First-principles data

According to a mean-field microkinetic model on rev-vdW-DF2 (worse than guessing on published processes), thermal ALD of Mo3Si on Si-terminated Mo3Si(110) from Mo((CH3)3CN)2(N(CH3)2)2, then SiH4 (doses: 10 Pa for 2 s then 100 Pa for 10 s, with 5 s purges) (remark: this model missed its lab check; growth from the precursor alone may be false; the model has no sink for the precursor's carbon, so any that stays limits growth; saturation is unsure, as dense layers rebuild the surface; unlimited, CVD-like growth from an endless supply of gas, off the film's composition, with solid Si3N4 favoured; the precursor alone deposits more if its residues can form a compound) has a net number of Mo atoms deposited per unit area per cycle at 300 °C of 0.92 atoms/nm² and a net number of Si atoms deposited per unit area per cycle at 300 °C of 1.8 atoms/nm².